Computed values

formula & symmetry & system & method & remark & result \\
\hline
CuCdF4 & I4/mcm & - & HSE06 & - & phonon mean free path at which the normalized cumulative κ_L reaches 0.5 (BTE with HSE06, T = 300 K) 11.4 nm; relative contribution of four-phonon processes to the scattering of heat-carrying modes at room temperature, from the Boltzmann transport equation with HSE06 12.8 % \\
ordered BeTe₀.₆Se₀.₄ & No. 5 & - & r2SCAN+rVV10 & - & elastic shear modulus 48 GPa; modulus of elasticity 116 GPa \\
CrSI & No. 59 & - & HSE06 & - & calculated band gap 1.4 eV \\
Ba₃P₆O₆N₈ & No. 147 & - & HSE06 & - & calculated smallest direct gap 6.11 eV; ρ 4.42 g/cm3; energy above the convex hull of competing phases -57 meV per atom \\
Al₅CuSe₈ & No. 216 & - & r2SCAN & - & a-axis lattice thermal conductivity at room temperature (r2SCAN, phonon BTE) 5.62 W/mK; κ_ph(300 K) parallel to b from the Peierls–Boltzmann equation at the r²SCAN level 5.62 W/mK; κ_L,c(300 K) from DFT (r2SCAN) + phonon BTE 5.62 W/mK; phonon mean free path at 50% cumulative lattice thermal conductivity at room temperature (BTE, r2SCAN) 78.6 nm; average LTC at room temperature excluding isotope scattering, from r2SCAN Boltzmann transport calculations 5.69 W/mK; fractional four-phonon contribution to the inverse lifetime of heat-carrying phonons at room temperature from Boltzmann transport theory at the r2SCAN level 5.7 % \\
Sb₂TeSe₂ & No. 12 & - & r2SCAN+rVV10 & - & ρ 5.88 g/cm3; energy above the convex hull of competing phases 16 meV per atom; cohesive energy 2.91 eV/atom \\
Ba₃Pb₂B₃O₉Cl & No. 20 & - & r2SCAN+rVV10 & - & elastic shear modulus 25 GPa; modulus of elasticity 65 GPa \\
NiNb₂As (001) & No. 11 & no spin & r2SCAN & - & E_surf 2.1 J/m2 \\
Zr₃Y₂Si₄ & No. 14 & - & r2SCAN & - & ratio of the two largest principal plasma energies (smaller/larger) 0.95; flat-surface absorptance averaged over the solar spectrum 51 %; visible light transmittance of a film 10 nm thick 30 %; −ε′/ε″ (633 nm) 0.00; reflectivity at 633 nm 46 %; reflectance difference between polarizations at 633 nm 2 points \\
TlNa₂Cl₃ & No. 164 & - & the Bethe-Salpeter equation for an X-ray absorption spectrum (on r2SCAN's bands) & at one of Cl's 2 sites & X-ray absorption cross section at the first maximum of the chlorine K edge from the Bethe–Salpeter equation 0.10 Mb \\
V₂BC & No. 63 & - & phonons alone in r2SCAN, at 300 K & - & r2SCAN electron mean free path at room temperature 4.0 nm \\
Zr₃InN₂ & No. 194 & - & PBEsol & - & elastic shear modulus 98 GPa; modulus of elasticity 246 GPa \\